Q: What does SOGGA11 give for Ba2AlGa3O8 [P3] (remark: doubtful: the cell and its end members may not have kept one structure)?
A: The energy of mixing ΔE<sub>mix</sub> (reference states: BaAl<sub>2</sub>O<sub>4</sub> and BaGa<sub>2</sub>O<sub>4</sub>, both in space group P6322) is -7.321 meV atom⁻¹.

Q: What does WC give for ordered BaAl<sub>1.5</sub>Ga<sub>0.5</sub>O<sub>4</sub> [P3, no. 143] (remark: doubtful: it includes the strain energy of another functional's geometry)?
A: The energy of mixing ΔE<sub>mix</sub> (reference states: BaAl<sub>2</sub>O<sub>4</sub> and BaGa<sub>2</sub>O<sub>4</sub>, both in space group P6322) is 2.573 meV atom⁻¹.